compound; system; method; remark; effective electron correlation energy, U_eff, of the defect in charge state +1 [eV]; effective electron correlation energy, U_eff, of the defect in charge state 0 [eV]; effective electron correlation energy, U_eff, of the defect in charge state -1 [eV]
a Si vacancy near the interface of nitrided SiO2 on the polar faces of 4H-SiC; 6.4 Å into the 4H-SiC from interface 2, the C face, (000-1), of 4H-SiC against nitrided SiO2, at a site bonded to 4 C; r2SCAN meta-GGA; "one site in one model; the defect moves or rebonds away from this site; the same calculation in HSE06 missed its lab check"; 0.70; -0.48; 0.79